First-principles data

Formula  System  Theory  Remark  new germanium–hydrogen bond length in the product [Å]
Ge(100)-(2×1), with one Cl on each dimer atom  etch step (*Ge)2GeCl2 + H(g) → (*Ge)GeHCl2 + *Ge• (H• breaking the Ge-Ge back bond; once the site has reacted with 1 Cl2), 1.28 nm² cell  r2SCAN+rVV10  includes the strain of a crowded layer; its electronic state is in doubt  1.54
(100)-(2×1) Si0.5Ge0.5 with one H on each dimer atom  etch step (*Ge)GeF3 + HF(g) → *GeH + GeF4(g) (HF breaking the last Ge-Ge back bond; once the site has reacted with 2 HF), surface unit cell of 1.22 nm²  r2SCAN+rVV10  one random arrangement of the alloy  1.53